{"compound": "GaSb:Sn (F-43m, [Sn] = 1.1×10²¹ cm⁻³, 6.25% of the Ga sublattice)", "system": "periodic array of neutral dopants, at the undoped r2SCAN+rVV10 lattice, no spin-orbit coupling", "method": "TASK on r2SCAN geometries", "remark": "the same calculation in HSE06 missed its lab check; the sampled k-points may miss some valleys", "ε_F − ε_v [eV]": 1.450, "shift of the absorption edge to higher energy [eV]": 0.636, "m*_opt (electrons) [m_e]": 0.202, "bare plasma frequency ω_p [eV]": 2.74}
{"compound": "BAs:Se (F-43m, [Se] = 2.3×10²¹ cm⁻³, 6.25% of the As sublattice)", "system": "periodic array of neutral dopants, at the undoped r2SCAN lattice, no spin-orbit coupling", "method": "TASK on r2SCAN geometries", "remark": "the same calculation in HSE06 missed its lab check", "ε_F − ε_v [eV]": 1.996, "m*_opt (electrons) [m_e]": 0.397, "bare plasma frequency ω_p [eV]": 2.82}